adsorbed CH2CHCO on Ru(0001) / RPBE//rev-vdW-DF2 (remark: the same calculation in rev-vdW-DF2 missed its lab check; some starts fell apart, so it may be short-lived) / energy of formation from CH4(g), H2O(g) and H2(g) 3.97 eV
adsorbed SiHOC(CH3)(CHC(CH3)(O)) on Mo(110) / rev-vdW-DF2 (remark: this method missed its lab check) / formation energy relative to CH4(g), H2O(g), SiH4(g) and H2(g) 1.51 eV
fluorine-on-oxygen substitutional defect in InGaZnO4 (amorphous), at an O site originally bonded to Ga at 1.83 Å, Zn at 1.93 Å, Zn at 1.96 Å, Fermi level at the conduction band minimum, against ½F2 and ½O2 / DD-PBE0 (remark: a learned potential made the glass; not checked against measurements; one site in one model; the ion has left its site, so it's more like an interstitial near a neutral vacancy) / E_form, charge state -1 0.25 eV